Simulation summary

We ran r2SCAN+rVV10 on Ba2GeBr6 [P31m] and found that its lowest optical phonon frequency at Γ is 53 1/cm, its max. Gamma-point phonon frequency (incl. LO/TO splitting) is 222 1/cm and its mean wavenumber of the polar vibrational modes is 82 1/cm.
We ran r2SCAN+rVV10 on B3Be2O24P7 [C222, No. 21] and found that its lowest optical phonon frequency at Γ is 90 1/cm and its max. Gamma-point phonon frequency (incl. LO/TO splitting) is 1341 1/cm.
When matlockite-type BrFPb is calculated with r2SCAN+rVV10, the lowest optical phonon frequency at Γ is 44 1/cm, the max. Gamma-point phonon frequency (incl. LO/TO splitting) is 346 1/cm and the minimum eigenvalue of the static dielectric tensor is 21.36.
We ran r2SCAN+rVV10 on ClLaSe [Pnma, No. 62] and found that its lowest optical phonon frequency at Γ is 64 1/cm, its max. Gamma-point phonon frequency (incl. LO/TO splitting) is 261 1/cm and its mean wavenumber of the polar vibrational modes is 123 1/cm.